Crystal	Symmetry	Functional	Mean electron mass by G0W0 [mₑ]
PtS2	No. 186	G0W0 from r2SCAN, with spin-orbit coupling where it matters, averaged at 300 K, over all directions	0.39